{"compound": "amorphous gallium zinc oxide with an atomic Ga:Zn ratio of 2:1", "system": "Zn atom (bonded to 4 O at 1.95 to 2.09 Å), quenched, defect-free, sample ID 7", "method": "LAK on r2SCAN geometries", "remark": "such values missed their lab check; a learned potential made the glass", "⁶⁷Zn quadrupole coupling C_Q (eQV_zz/h) [MHz]": 34.0}
{"compound": "amorphous In-Ga-Zn-O (In:Ga:Zn = 1:2:1)", "system": "Zn atom (bonded to 4 O; 1.98 Å from the defect) at an O vacancy (charge +2; the missing O was bonded to 1 In and 2 Zn; nearest metals Zn at 2.0 Å, In at 2.0 Å, Zn at 2.1 Å, Ga at 3.5 Å and In at 3.7 Å)", "method": "HSE06 on r2SCAN geometries", "remark": "such values missed their lab check; a learned potential made the glass; includes a lasting rearrangement of the glass; the sign means little, as η is near 1", "⁶⁷Zn quadrupole coupling C_Q (eQV_zz/h) [MHz]": 29.8}
{"compound": "amorphous indium zinc oxide with an atomic In:Zn ratio of 1:2", "system": "Zn atom (bonded to 4 O; 3.24 Å from the defect) at an O vacancy (charge +2; the missing O was bonded to 2 In and 2 Zn; nearest metals In at 2.4 Å, Zn at 2.5 Å, Zn at 2.7 Å, In at 2.8 Å and Zn at 2.9 Å)", "method": "HSE06 on r2SCAN geometries", "remark": "such values missed their lab check; a learned potential made the glass; includes a lasting rearrangement of the glass", "⁶⁷Zn quadrupole coupling C_Q (eQV_zz/h) [MHz]": 27.1}
{"compound": "amorphous indium zinc oxide with an atomic In:Zn ratio of 1:3", "system": "Zn atom (bonded to 4 O; 3.78 Å from the defect) at an O vacancy with one H 3.4 Å away (charge -1; as H on metal; the missing O was bonded to 4 Zn; the metals nearest to the vacant site are In at 1.8 Å, Zn at 1.9 Å, Zn at 1.9 Å, Zn at 2.7 Å and Zn at 3.1 Å)", "method": "r2SCAN", "remark": "such values missed their lab check; a learned potential made the glass; it may ionize in a larger cell; metals trap two of the electrons, and in HSE06 such forms are almost never as stable as charge +1; the sign means little, as η is near 1", "⁶⁷Zn quadrupole coupling C_Q (eQV_zz/h) [MHz]": 12.5, "electric-field-gradient (EFG) asymmetry η": 0.93}
{"compound": "amorphous In-Ga-Zn oxide (In:Ga:Zn = 1:4:1)", "system": "Zn atom (bonded to 4 O; to 5 O without the defect; 3.34 Å from the defect) at an O vacancy holding two H (charge 0; as two H on metals; the missing O was bonded to 3 Ga; nearest metals Ga at 2.1 Å, Ga at 2.3 Å, Ga at 2.9 Å, Zn at 3.0 Å and Ga at 3.2 Å)", "method": "r2SCAN", "remark": "such values missed their lab check; a learned potential made the glass; includes a lasting rearrangement of the glass", "⁶⁷Zn quadrupole coupling C_Q (eQV_zz/h) [MHz]": -17.6, "electric-field-gradient (EFG) asymmetry η": 0.43}
{"compound": "amorphous In-Ga-Zn-O (In:Ga:Zn = 1:3:6)", "system": "Zn atom (bonded to 4 O at 1.93 to 2.12 Å), quenched, defect-free, sample ID 8", "method": "LAK on r2SCAN geometries", "remark": "such values missed their lab check; a learned potential made the glass", "⁶⁷Zn quadrupole coupling C_Q (eQV_zz/h) [MHz]": 20.5}
{"compound": "amorphous gallium zinc oxide with an atomic Ga:Zn ratio of 1:5", "system": "Zn atom (bonded to 4 O; 3.99 Å from the defect) at an O vacancy (charge +2; the missing O was bonded to 1 Ga and 2 Zn; nearest metals Zn at 1.8 Å, Zn at 1.8 Å, Ga at 2.9 Å, Zn at 3.1 Å and Zn at 3.5 Å)", "method": "LAK on r2SCAN geometries", "remark": "such values missed their lab check; a learned potential made the glass", "⁶⁷Zn quadrupole coupling C_Q (eQV_zz/h) [MHz]": -26.4}
{"compound": "amorphous gallium zinc oxide with an atomic Ga:Zn ratio of 1:1", "system": "Zn atom (with a share of the trapped electrons; neighbours O at 1.90, 2.03 and 2.11 Å; nearest metal Ga at 2.43 Å; 2.58 Å from the defect) at an O vacancy holding one H (charge -1; as H on metal; the missing O was bonded to 1 Ga and 3 Zn; nearest metals Zn at 1.7 Å, Zn at 1.9 Å, Ga at 2.2 Å, Zn at 2.6 Å and Ga at 3.2 Å)", "method": "r2SCAN", "remark": "such values missed their lab check; a learned potential made the glass; metals trap two of the electrons", "⁶⁷Zn quadrupole coupling C_Q (eQV_zz/h) [MHz]": 34.6, "electric-field-gradient (EFG) asymmetry η": 0.61}